Computed values

compound & space group & case & method & remark & result \\
\hline
cubic BAs & F-43m & Fe on B's site, neutral, 1 unpaired electron, 1e20 defects/cm³ & r²SCAN + T-matrix and Boltzmann transport & this method missed its lab check; leaves out scattering by the defect's spin or reorientation; rough, as its spin state depends on the k-points & mean phonon-defect scattering rate from the mass change alone (1.5 THz) 0.089 ns⁻¹; mean phonon-defect scattering rate from the mass change alone (2 THz) 0.32 ns⁻¹; mean phonon-defect scattering rate from the mass change alone (3 THz) 2.4 ns⁻¹; mean phonon-defect scattering rate from the mass change alone (4 THz) 17 ns⁻¹; mean phonon-defect scattering rate from the mass change alone (6 THz) 16 ns⁻¹; mean phonon-defect scattering rate from the mass change alone (8 THz) 7.3 ns⁻¹ \\
chlorinated α-Al2O3(0001), with 5.1 terminal Cl and 5.1 bridging OH per nm² & - & etch step *AlCl + *OH + HF(g) + HF(g) → *AlCl-F + HF(g) + H2O(g) (HF turning OH into H2O, with a second HF as the proton's relay), 1.37 nm² cell & r²SCAN+rVV10 & not checked against measurements; the product is barely a minimum & reverse barrier (from the adsorbed products) 0.02 eV \\
layered hexagonal (held flat) AlN with In on 33.3% of the cation sites & - & clamped to the wurtzite phase's (0001) plane at +1% biaxial strain, one quasi-random Al32In16N48 cell & r2SCAN & not checked against measurements & energy relative to the wurtzite film 457.5 meV per formula unit \\
an O vacancy near the interface of amorphous Al2O3 on β-Ga2O3(-201) & - & 1.1 Å into the β-Ga2O3 from interface 1, total charge +2, reaction: H in the O vacancy + H on a nearby anion → the vacancy + H2 & HISS & one path at one site in one model; the reactants have a lower arrangement; not checked against measurements & forward barrier 0.53 eV; reaction energy (final less initial state) 0.25 eV \\
bare (110) face of tungsten & - & tetrakis(tert-butoxo)hafnium adsorbed on a full inhibitor layer of trimethoxy(propyl)silane (bound by Si(nPr)(OMe)3 → SiC5H13O2* + CH2O* + ½ H2; 2.0 per nm²), less one molecule per cell,, 1.48 nm² supercell, gas pressure 10 Pa & transition-state theory on rev-vdW-DF2//r²SCAN+rVV10 & not checked against measurements; the reference layer relaxed to a lower form; with estimated vibrations & log10 of the equilibrium fractional coverage by the intact molecule, ignoring reactions (250 °C) -7.5 \\
reactant complex of the gas-phase reaction HfCp2Cl2 + HOSiH2OSiH2OH → Hf(OSiH2OSiH2OH)Cp2Cl + HCl & - & singlet; path: proton relay through the neighboring OH; second reactant: a molecular model of a pair of neighbouring silanols; surface modeled: silica & PBE0-D3(BJ)//ωB97X-D3(BJ) & not checked against measurements & enthalpy at 298 K relative to the separated reactants -49.2 kJ/mol \\
gaseous LaCp3(thf) & - & thf: tetrahydrofuran & PBE0-D3(BJ) & - & dipole moment 5.28 D; HOMO energy -5.59 eV; computed HOMO-LUMO gap 5.08 eV; zero-point energy 970.0 kJ/mol; standard entropy at 298 K 630 J/(mol K); harmonic wavenumber of the strongest infrared band 776 cm-1 \\
Si(nPr)Cl3 adsorbed on Ru(0001), with a quarter layer of O in hcp hollows (2×2) & - & undissociated, 0.99 molecules/nm² & r²SCAN+rVV10 & at best metastable, as a reacted form is lower in r2SCAN+rVV10 & shortest bond from adsorbate Cl to surface Ru 2.62 Å; largest change in Si-Cl bond length on adsorption 0.066 Å; largest change in C-H bond length on adsorption 0.024 Å \\
hexagonal La2O3 & P-3m1 & interstitial Ga (Ga_i) diffusion, path: the lowest for long-range travel within one plane, charge +1 & PBEsol & not checked against measurements & migration barrier 1.72 eV \\
HfSiO4 & I41/amd & Al on Si's site, net spin 1 μB at charge 0 and 0 μB at charge -1 & HISS & the same atoms are lower as another defect; the carrier changes its orbital on the way; such barriers missed their lab check, and real ones can be far lower & Marcus capture barrier (hole capture at charge -1) 0.01 eV \\
tetragonal PbTiO3 & P4mm & Sb on Ti's site, in the growth that favours it most, with chemical potentials relative to the elements of 0 eV for Sb and -5.38 eV for Ti & r²SCAN with HSE06 band edges & not checked against measurements & formation energy with Fermi level at valence band top (charge +1) -0.93 eV; formation energy with Fermi level at valence band top (charge 0) 1.66 eV; formation energy with Fermi level at valence band top (charge -1) 3.74 eV; formation energy with Fermi level in mid gap 0.60 eV \\
a-SiO2 with OH:Si = 1:6 (Si36O75H6 cell) & - & one HF molecule, at the bottleneck of one simulation cell, within a ring of 11 Si and 11 O, centered 1.67 Å from the nearest atom of the unperturbed glass, shortest contact H···O 1.47 Å & transition-state theory on r²SCAN+rVV10 & not checked against measurements; the glass is a bond-switching model; uncertain by an order of magnitude or more; a real film may be far more permeable & log10 of the permeability in mol/(m s Pa) (that cell's, dilute gas, 200 °C) -17.2; log10 of the permeability in mol/(m s Pa) (that cell's, dilute gas, 400 °C) -16.7 \\
amorphous gallium zinc oxide with an atomic Ga:Zn ratio of 1:2 & - & O atom (bonded to 3 Zn; 2.51 Å from the defect) at an O vacancy (charge +2; the missing O was bonded to 1 Ga and 3 Zn; nearest metals Ga at 2.1 Å, Zn at 2.2 Å, Zn at 2.4 Å, Zn at 3.1 Å and Zn at 3.1 Å) & r2SCAN & such values missed their lab check; a learned potential made the glass & quadrupole coupling C_Q of ¹⁷O 4.59 MHz; field-gradient asymmetry η 0.78 \\
Si(OH)3-NHSiF3 + H2O reaction in aqueous solution (Si–N cleavage, silicon nitride cluster model) & - & in neat water with 3 additional explicit waters, associative route & r²SCAN-D4/SMD//B3LYP-D4 & this method missed its lab check; ωB97M-V's Si-N barriers are far below those from measured etch rates & Gibbs energy barrier at 25 °C (largest rise from the reactants or any minimum reached first) 70.1 kJ/mol; log10 of the Eyring rate per bond in s⁻¹ (25 °C, in pure water) 0.5 \\
the gas-phase dissociation AlCl2(dmp)⁻ → AlCl(dmp) + Cl⁻ & - & dmp: 3-dimethylaminopropyl & ωB97M-V//ωB97X-D3(BJ) & not checked against measurements; the ion is at best metastable; a dipole-bound anion wouldn't show in this basis & dissociation energy at 0 K 1.30 eV \\
OH/NH-terminated β-Si3N4(0001) with 6.0 OH nm⁻² and 6.0 NH nm⁻² & - & C atom (in C6H18HfN3; bonded to 3 H and N; one of 6 alike) of the adsorbed product of the step O-H* + Hf(NMe2)4 → O-Hf(NMe2)3* + HNMe2, adsorbed at a surface density of 0.67 × 10¹⁴ per cm² & PBEsol ΔSCF on r²SCAN+rVV10 geometries & not checked against measurements; the surface is metastable, as it has a lower form; the product may have lower forms & core-level C 1s binding-energy shift (relative to C bonded to 3 H and N in gaseous Hf(NMe2)4) 0.05 eV \\